* H-terminated Si(110) (apart from the reaction site), band of the Si-H stretch of SiH bonded to three Si (one mode per cell) at the reacting site after the step SiH2Cl2(g) → SiHCl2* + H* (at two bonded surface atoms (bare Ge and bare Ge)), 1.3 nm² surface cell: r2SCAN+rVV10 (remark: not checked against measurements; this method's intensities are noisy on Si and Ge, and weak ones by twofold or more; the product may have lower forms) infrared intensity (per cell, field normal to the surface) 8.3 km/mol
* gas-phase dissociative ionization e⁻ + BMe(PH3) → BMe + PH3⁺ + 2 e⁻: r2SCAN-D4//ωB97X-D3(BJ) (remark: not checked against measurements; a ground state's spin is unsure) thermochemical threshold energy at 0 K 10.51 eV
* γ-ZrNiH3, crystal structure from r2SCAN, cell edges a, c, b in order of increasing length: DFT (PBEsol) product ρλ of resistivity and mean free path (constant mean free path, along a) 12.3 ×10⁻¹⁶ Ω m², product ρλ of resistivity and mean free path (constant mean free path, along b) 17.2 ×10⁻¹⁶ Ω m², product ρλ of resistivity and mean free path (constant mean free path, along c) 14.3 ×10⁻¹⁶ Ω m², product ρλ of resistivity and mean free path (constant mean free path, from the conductivity's mean over directions) 14.3 ×10⁻¹⁶ Ω m²
* Ti2SnC MAX phase (P63/mmc), r2SCAN structure: LAK + Boltzmann transport with a constant mean free path (remark: not checked against measurements) transverse orbital magnetoresistance Δρ/ρ (averaged over three axes, with field times mean free path at 100 T nm) 0.53 %, transverse orbital magnetoresistance Δρ/ρ (averaged over three axes, with field times mean free path at 1000 T nm) 22 %, longitudinal orbital magnetoresistance Δρ/ρ (averaged over three axes, with field times mean free path at 100 T nm) 0.24 %, longitudinal orbital magnetoresistance Δρ/ρ (averaged over three axes, with field times mean free path at 1000 T nm) 6.4 %
* clean ruthenium (0001) surface, inhibitor layer of butanethiol (bound by BuSH → C4H9S* + ½ H2), surface cell area 1.57 nm²: rev-vdW-DF2//r2SCAN+rVV10 (remark: r2SCAN+rVV10 missed its lab check on layers' densities and losses) reaction energy per added molecule (from 0 to 0.6 per nm²) -2.64 eV, reaction energy per added molecule (from 0.6 to 1.3 per nm²) -2.56 eV, reaction energy per added molecule (from 1.3 to 1.9 per nm²) -2.50 eV, reaction energy per added molecule (from 1.9 to 2.5 per nm²) -2.46 eV, reaction energy per added molecule (from 2.5 to 3.8 per nm²) -2.17 eV, reaction energy per added molecule (from 3.8 to 4.4 per nm²) -2.06 eV
* Na/Al co-substituted wurtzite ZnO with cation-site fractions of 4.17% Na and 4.17% Al, unstressed, disorder represented by a single Zn44Na2Al2O48 quasirandom cell: DFT (PBEsol) (remark: not checked against measurements) electromechanical coupling kt² 7.1 %
* gas-phase abstraction SiH(N(CH3)2)3 + OH → Si(N(CH3)2)3 + H2O: ωB97X-D3(BJ) reaction entropy at 298 K and 1 bar 34.6 J/(mol K), zero-point contribution to the reaction enthalpy 8.0 kJ/mol
* one P atom filling a single Ta vacancy 4.2 Å beneath the Si-terminated (10-12) facet of TaSi2, relaxed P position: off-site: BEEF-vdW on rescaled rev-vdW-DF2 geometries (remark: the same calculation in rev-vdW-DF2 missed its lab check on pure metals; metastable, as a structure with a displaced host atom lies lower) substitution energy (P taken from gaseous PH3 minus 3/2 H2, Ta returned to solid Ta) 3.81 eV